Simulation summary

Within rev-vdW-DF2, an ultrathin sheet of 2H-tungsten telluride (P63/mmc) (2-layer) is found to have an energy of cleavage of 0.38 J m⁻². Within RPBE+D3, an ultrathin sheet of BiSbSeTe2 (R3m) (number of layers: 1) is found to have an energy of cleavage of 0.32 J m⁻². Within revPBE+D3(BJ), a sheet of SnGeS2Se2 (Cm) (2 layers) is found to have an energy of cleavage of 0.64 J m⁻². An ultrathin sheet of ordered W0.5Mo0.5S2 (Pmma) (number of layers: 1) was studied in optB88-vdW, where its energy of cleavage equals 0.44 J m⁻².